formula	symmetry	case	functional	result
Ta2Ni12Si7	P-3	-	MACE-MPA-0 (machine-learned potential)	shear modulus (Hill average) 68.89 GPa; Young's modulus (Hill average) 183.4 GPa; elastic constant C11 273.5 GPa; elastic constant C12 121.2 GPa; elastic constant C13 159.5 GPa; elastic constant C33 207.1 GPa
YSc₆InN₈	C2/m, No. 12	-	SevenNet-0 (machine-learned potential)	shear modulus (Hill average) 100.8 GPa; Young's modulus (Hill average) 257.7 GPa; Poisson's ratio (Hill average) 0.279; longitudinal speed of sound in a polycrystal 8.097 km/s; transverse speed of sound in a polycrystal 4.483 km/s; elastic Debye temperature 647.3 K
Pb5Se4Te	P63/mmc	-	PET-OMat-S (machine-learned potential)	shear modulus (Hill average) 7.01 GPa; Young's modulus (Hill average) 19.74 GPa; energy relative to the P3m1 order 0.585 meV/atom; Poisson's ratio (Hill average) 0.408
Sc₂FeVO₆	R3, No. 146	-	MACE-MPA-0 (machine-learned potential)	shear modulus (Hill average) 64.55 GPa; Young's modulus (Hill average) 171.3 GPa; elastic constant C11 269.1 GPa; elastic constant C12 142.6 GPa; elastic constant C13 113.2 GPa; elastic constant C33 222.2 GPa
MoMnFeGa	P-43m, No. 215	-	MACE-MPA-0 (machine-learned potential)	shear modulus (Hill average) 84.53 GPa; Young's modulus (Hill average) 223.2 GPa; elastic constant C11 265.8 GPa; elastic constant C12 178.0 GPa; elastic constant C44 130.8 GPa; Poisson's ratio (Hill average) 0.321
Pd₈AgAu	P2/m, No. 10	using the Cu₈AgAu cell parameters	PET-OMat-S (machine-learned potential)	shear modulus (Hill average) 84.58 GPa; Young's modulus (Hill average) 235.6 GPa; Poisson's ratio (Hill average) 0.393; longitudinal speed of sound in a polycrystal 5.748 km/s; transverse speed of sound in a polycrystal 2.417 km/s; elastic Debye temperature 343.8 K
SnReS4	Pmma	-	PET-OMat-S (machine-learned potential)	shear modulus (Hill average) 16.66 GPa; Young's modulus (Hill average) 43.77 GPa; Poisson's ratio (Hill average) 0.313; longitudinal speed of sound in a polycrystal 3.289 km/s; transverse speed of sound in a polycrystal 1.714 km/s; elastic Debye temperature 206.5 K
Ba₃Pd₂P₄	C2/m, No. 12	-	PBEsol	shear modulus (Hill average) 38.98 GPa; Young's modulus (Hill average) 99.43 GPa; Poisson's ratio (Hill average) 0.275; longitudinal speed of sound in a polycrystal 4.584 km/s; transverse speed of sound in a polycrystal 2.552 km/s; elastic Debye temperature 297.2 K
GeN	Pnnm, No. 58	-	MACE-MPA-0 (machine-learned potential)	shear modulus (Hill average) 40.60 GPa; Young's modulus (Hill average) 105.5 GPa; Poisson's ratio (Hill average) 0.299; longitudinal speed of sound in a polycrystal 5.531 km/s; transverse speed of sound in a polycrystal 2.962 km/s; elastic Debye temperature 394.6 K
Pd₅AuSn₃	P6₃/mcm, No. 193	-	PET-OMAD-S (machine-learned potential)	shear modulus (Hill average) 31.87 GPa; Young's modulus (Hill average) 89.07 GPa; elastic constant C11 209.2 GPa; elastic constant C12 134.2 GPa; elastic constant C13 103.8 GPa; elastic constant C33 205.1 GPa
Sn₂GeSSe₅	P3m1, No. 156	-	LDA	shear modulus (Hill average) 18.93 GPa; Young's modulus (Hill average) 48.89 GPa; elastic constant C11 112.7 GPa; elastic constant C12 36.70 GPa; elastic constant C13 25.84 GPa; elastic constant C33 30.50 GPa
GaCoF₆	R-3, No. 148	-	CHGNet 0.3.0 (machine-learned potential)	shear modulus (Hill average) 18.60 GPa; Young's modulus (Hill average) 47.76 GPa; elastic constant C11 53.28 GPa; elastic constant C12 16.48 GPa; elastic constant C13 33.41 GPa; elastic constant C33 76.81 GPa